Simulation summary

* three-layer MoS2/WS2/WS2 vdW heterostack with MoS2 at the bottom and stacking order AbA-CaC-AbA, stacking notation starts at the bottom, capitals mark anions, common in-plane lattice imposed on the layers: rev-vdW-DF2 with spin-orbit coupling (remark: not checked against measurements) projected weight of the lowest-energy conduction band state on layer 2 from the bottom 46 %, projected weight of the lowest-energy conduction band state on layer 3 from the bottom 14 %
* stack of α-In2Se3-type Ga2Se3 (fourfold side down), α-In2Se3-type Ga2Se3 (fourfold side up) and α-In2Se3-type Ga2Se3 (fourfold side up) (bottom to top) in AbBcA BaCcB CbAaC stacking, site order: bottom to top, uppercase = anion: r²SCAN+rVV10 (remark: not checked against measurements) projected weight of the lowest-energy conduction band state on layer 2 from the bottom 3 %, projected weight of the lowest-energy conduction band state on layer 3 from the bottom 97 %
* stack of α-In2Se3 (fourfold side down), α-In2Se3 (fourfold side up) and α-In2Se3 (fourfold side down) (bottom to top) in AbBcA BaCcB CaAbC stacking, site order: bottom to top, uppercase = anion: rev-vdW-DF2 with spin-orbit coupling (remark: not checked against measurements) projected weight of the lowest-energy conduction band state on layer 2 from the bottom 41 %, projected weight of the lowest-energy conduction band state on layer 3 from the bottom 40 %
* 3-layer stack of MoSi2N4 in AbBcBbA CaAbAaC AbBcBbA stacking, site order: bottom to top, uppercase = anion: HSE06 on r²SCAN+rVV10 geometries (remark: not checked against measurements) projected weight of the lowest-energy conduction band state on layer 2 from the bottom 0.00 %, projected weight of the lowest-energy conduction band state on layer 3 from the bottom 50 %
* stack of α-In2Se3-type In2S3 (fourfold side down), α-In2Se3-type In2S3 (fourfold side up) and α-In2Se3-type In2S3 (fourfold side up) (bottom to top) in AbBcA BaCcB CbAaC stacking, site order: bottom to top, uppercase = anion: rev-vdW-DF2 with spin-orbit coupling (remark: not checked against measurements; rough, as the gap is nearly or fully closed) projected weight of the lowest-energy conduction band state on layer 2 from the bottom 9 %, projected weight of the lowest-energy conduction band state on layer 3 from the bottom 89 %
* AbA BcB CaC van der Waals homostructure of 3 MoSe2 layers, site order: bottom to top, uppercase = anion: r²SCAN+rVV10 (remark: not checked against measurements) projected weight of the lowest-energy conduction band state on layer 2 from the bottom 47 %, projected weight of the lowest-energy conduction band state on layer 3 from the bottom 16 %
* stack of MoSe2, MoSe2 and WSe2 (bottom to top) in AbA BaB CbC stacking, stacking notation starts at the bottom, capitals mark anions, common in-plane lattice imposed on the layers: rev-vdW-DF2 with spin-orbit coupling (remark: not checked against measurements) projected weight of the lowest-energy conduction band state on layer 2 from the bottom 51 %, projected weight of the lowest-energy conduction band state on layer 3 from the bottom 17 %
* 3-layer stack of InSe in AbbA BaaB AbbA stacking, site order: bottom to top, uppercase = anion: r²SCAN+rVV10 (remark: not checked against measurements) projected weight of the lowest-energy conduction band state on layer 2 from the bottom 40 %, projected weight of the lowest-energy conduction band state on layer 3 from the bottom 30 %
* 3-layer MoS2 slab with the stacking sequence AbA-BaB-AbA, site order: bottom to top, uppercase = anion: HSE06 on r²SCAN+rVV10 geometries (remark: not checked against measurements) projected weight of the lowest-energy conduction band state on layer 2 from the bottom 100 %, projected weight of the lowest-energy conduction band state on layer 3 from the bottom 0.00 %
* 3-layer stack of WSi2N4 in AbBcBbA BcCaCcB AbBcBbA stacking, site order: bottom to top, uppercase = anion: r²SCAN+rVV10 (remark: not checked against measurements) projected weight of the lowest-energy conduction band state on layer 2 from the bottom 100 %, projected weight of the lowest-energy conduction band state on layer 3 from the bottom 0.00 %
* 3-layer-thick H-MoTe2 film stacked AbA-CaC-AbA, site order: bottom to top, uppercase = anion: r²SCAN+rVV10 (remark: not checked against measurements) projected weight of the lowest-energy conduction band state on layer 2 from the bottom 57 %, projected weight of the lowest-energy conduction band state on layer 3 from the bottom 22 %
* a 3-layer stack of WS2 in AbA CaC AbA stacking, sites lettered from the bottom, anions in capitals: rev-vdW-DF2 with spin-orbit coupling (remark: not checked against measurements) projected weight of the lowest-energy conduction band state on layer 2 from the bottom 57 %, projected weight of the lowest-energy conduction band state on layer 3 from the bottom 22 %
* AbA BcB CaC van der Waals homostructure of 3 WSe2 layers, site order: bottom to top, uppercase = anion: rev-vdW-DF2 with spin-orbit coupling (remark: not checked against measurements) projected weight of the lowest-energy conduction band state on layer 2 from the bottom 45 %, projected weight of the lowest-energy conduction band state on layer 3 from the bottom 16 %
* 3-layer stack of GaSe in AbbA BccB CbbC stacking, site order: bottom to top, uppercase = anion: rev-vdW-DF2 with spin-orbit coupling (remark: not checked against measurements) projected weight of the lowest-energy conduction band state on layer 2 from the bottom 38 %, projected weight of the lowest-energy conduction band state on layer 3 from the bottom 30 %